Calculated properties

r2SCAN ΔSCF on r2SCAN+rVV10 geometries run on wurtzite ZnO(10-10) bearing 11.9 F per nm² after fluorination, surface Zn atom (bonded to 2 O and 2 F, and to Cl of the adsorbate; 2.6 Å below the adsorbate-free surface's top heavy atom) beside reacted TiCl4 (split into Cl3Ti (on F, O and Zn) and Cl (on Zn)), coverage 0.75 per nm² (remark: its lab check passed, but had no case like this; the surface is metastable, as it has a lower form; other products may be lower) finished: Zn 2p3/2 binding energy shift relative to the substrate peak = 0.83 eV, initial-state component of the Zn 2p3/2 binding energy shift with respect to the substrate line = 0.52 eV, Zn 2p3/2 final-state shift vs. the substrate line = 0.31 eV